Formula; Case; Theory; Remark; Length of the shorter of the two N-H bonds formed, in the product [angstrom]; Longer new N-H bond, product-state length [angstrom]
β-Si3N4(10-10) with NH2 and NH coverages of 4.5 and 4.5 nm⁻²; "etch step (*N)Si(OH)3 + H2O(g) → *NH + Si(OH)4(g) (H2O breaking the last Si-N back bond, with a neighbouring group of the surface as the proton's relay; once the site has reacted with 2 H2O; the site also has a dative bond to *NH2), A_cell = 1.32 nm²"; r2SCAN+rVV10; other bonds change too; 1.01; 1.01